When an O atom (in ClMoO2; bonded to Mo, and to Y of the surface) of reacted MoO2Cl2 (split into ClMoO2 (on O and Y) and Cl (on Y)) on fluorinated (111) face of bixbyite-structured Y2O3 carrying 3.1 bridging fluorine atoms per square nanometer (adsorbed at a surface density of 0.52 × 10¹⁴ per cm²) is calculated with HSE06 ΔSCF on r2SCAN+rVV10 geometries (remark: not checked against measurements; other products may be lower; less sure, as electrons probably drifted into a level that the hole pulls down), the core-level O 1s binding-energy shift (relative to O bonded to Mo in gaseous MoO2Cl2) is -1.98 eV.
When the reaction Si2Cl6(g) → Si2Cl5* + Cl* (dissociative adsorption) at neighbouring atoms of two dimers in one row (bare Si and bare Si) on H-terminated Si(001)-(2×1) except at the reaction site (2.36 nm² surface cell) is calculated with HSE06-D3(BJ)//r2SCAN+rVV10 (remark: not checked against measurements), the adsorption energy before reaction (negative if bound) is -0.81 eV and the reaction energy (from the separated reactants to the product) is -3.10 eV.
We ran HISS on an interstitial hydrogen atom complexed with germanium substituting for silicon in beta-silicon nitride (M_tot = 1 μ_B at q = -2, M_tot = 0 μ_B at q = -3, metastable state at q = -3) (remark: it has rearranged away from the named sites; one charge is never the lowest (negative U); the pair isn't bound at some charges; such values missed their lab check) and found that its vertical photoionization energy (electron release from charge -3) is 1.38 eV and its vertical emission energy if radiative (hole capture at charge -3) is 5.25 eV.
We ran DFT (r2SCAN) on Ir substituting for Al at the coincidence interface of IrAl(110) with O-terminated α-quartz SiO2(0001) (substituting for Al 1.0 Å from the interface plane, one antisite atom per 1.27 nm², matched at 10:6 surface cells, rotated by 0°, SiO2 strained by 1.4% and -0.6%) (remark: not checked against measurements; an idealized interface, with no sites tried inside the SiO2; the partner has distorted; the host has moments that may be an artifact) and found that its segregation energy from a substitutional site in bulk IrAl (negative if bound) is -0.18 eV.
When an interstitial tungsten atom in wurtzite gallium nitride (charge +1, spin 1/2, about Cs symmetry, nucleus: Ga with 2 N at 1.87 to 1.89 Å and 1 W at 2.34 Å, 2.34 Å from the atom with the most spin, mean of 2 alike) is calculated with r2SCAN on HSE06 geometries, the quadrupole coupling eQVzz/h of ⁶⁹Ga is 98.2 MHz and the net spin on the atom (in its Voronoi cell) is 0.048 electrons.
When Mg diffusion along the coincidence interface of Cu(111) with C-terminated 3C-SiC(-1-1-1) (matched at 13:9 surface cells, rotated by 13.9°, SiC strained by -1.4% and -1.4%) is calculated with DFT (PBEsol) (remark: the same calculation in r2SCAN missed its lab check; an idealized interface), the activation energy including any defect formation (along [-101]) is 1.47 eV, the activation energy including any defect formation (along [1-21]) is 1.47 eV, the activation energy in the easiest direction minus the bulk's is -0.41 eV and the activation energy in the easiest direction minus the bulk's, plus the segregation energy is -1.38 eV.
We ran r2SCAN with HSE06 band edges on lithium substituting for boron in c-boron nitride (dopant-favourable growth limit, (Δμ_Li, Δμ_B) = (-0.7, -1.6) eV with respect to the elements) (remark: the defect may not keep this charge in a larger cell; not checked against measurements) and found that its formation energy with Fermi level at valence band top (charge +2) is 5.83 eV.
We ran HSE06 on r2SCAN geometries on an O atom (bonded to 2 Ga and 1 Zn; 3.07 Å from the defect) at an O vacancy holding one H (charge +1; as H on metal; the missing O was bonded to 2 In and 2 Zn; nearest metals Zn at 2.0 Å, In at 2.3 Å, In at 2.3 Å, Zn at 3.0 Å and Zn at 3.1 Å) in amorphous In-Ga-Zn oxide (In:Ga:Zn = 2:1:3) (remark: such values missed their lab check; a learned potential made the glass) and found that its quadrupole coupling C_Q of ¹⁷O is 5.44 MHz.
When vanadium (V, which isn't a vacancy) on Ge's site in rutile GeO2 (P42/mnm) (charge -1, spin 1, about D2h symmetry, nucleus: Ge with 6 O at 1.84 to 1.93 Å, 2.87 Å from the atom with the most spin, mean of 2 alike) is calculated with PBEsol on HSE06 geometries (remark: the isotropic part lacks core polarization), the isotropic ⁷³Ge hyperfine coupling a is -22.1 MHz and the axial ⁷³Ge hyperfine coupling b (A∥ = a + 2b) is -0.14 MHz.
When the band of the antisymmetric Mo-O stretch of O bonded to Mo (one mode per cell) at the reacting site after the step O-H* + MoO2Cl2 → O-MoO2Cl* + HCl on amorphous InGaZnO4 with 6.9 OH per nm² (1.2 nm² cell) is calculated with r2SCAN+rVV10 (remark: one small patch, and a learned potential made the glass; the product may have lower forms), the mean length of the stretching bonds is 1.707 Å and the Cartesian force constant between the bond's two atoms (along the bond) is 43.5 eV/Å².
When the IrCl(CO)3/IrAl(110) adsorption system (Al/Ir-terminated, 3.9 C2H5/nm² preadsorbed) (surface cell area 1.02 nm²) is calculated with r2SCAN+rVV10//rev-vdW-DF2 (remark: the same calculation in rev-vdW-DF2 missed its lab check on clean surfaces), the adsorption energy (negative if bound) is -3.47 eV.
When the reactant complex of the gas-phase protolysis Al(CH3)2Cl + CH3C(O)OH → Al(CH3C(O)O)(CH3)Cl + CH4 (singlet) is calculated with ωB97M-V//ωB97X-D3(BJ) (remark: not checked against measurements), the enthalpy at 298 K relative to the separated reactants is -121.6 kJ/mol.
We ran r2SCAN+rVV10 on an isolated Al2O3(001) slab of 6 cation layers built from the θ phase (C2/m) (p(2×1), on each face 1 O each exchanged for 2 Cl per 34 Å² cell, hkl on a = 11.8, b = 2.9, c = 5.6 Å) (remark: not checked against measurements) and found that its energy change from the bare film (per O replaced by 2 Cl, taking up HCl and giving off H2O, negative if favorable) is -2.119 eV and its change in ionisation energy from the bare film (from the bulk band edge, mean of both faces) is -1.55 eV.
When the reaction SiH3CH3* → CH3* + SiH3* on Si-terminated PtSi(011) (axes b < a < c) precovered with 6.3 Cl per nm² (1.58 nm² cell) is calculated with harmonic transition-state theory on r2SCAN+rVV10//rev-vdW-DF2 (remark: the same calculation in rev-vdW-DF2 missed its lab check on clean surfaces' barriers; only an estimate, as no saddle converged), the log10 of the reaction probability per collision from the gas (300 °C, if the layer doesn't block it) is -21.9.
We ran RPBE on r2SCAN+rVV10 geometries on Re adatom on a free-standing 1T-SnS2 monolayer containing a single top-layer S vacancy (remark: the same calculation in r2SCAN+rVV10 missed its lab check) and found that its energy relative to the free atom (at the transition state for passing through) is -3.18 eV and its energy relative to an adatom on the pristine sheet (at the transition state for passing through) is 1.27 eV.
We ran PBEsol on HSE06 geometries on an interstitial hydrogen atom complexed with scandium substituting for aluminum in wurtzite aluminum nitride (P63mc) (charge 0, spin 1/2, about Cs symmetry, nucleus: N with 3 Al at 1.86 to 1.87 Å and 1 Sc at 2.05 Å, 2.44 Å from the atom with the most spin, mean of 2 alike) (remark: this charge is never the stable one) and found that its isotropic ¹⁴N hyperfine coupling a is 2.86 MHz, its axial ¹⁴N hyperfine coupling b (A∥ = a + 2b) is 2.17 MHz, its quadrupole coupling eQVzz/h of ¹⁴N is -0.87 MHz and its net spin on the atom (in its Voronoi cell) is 0.039 electrons.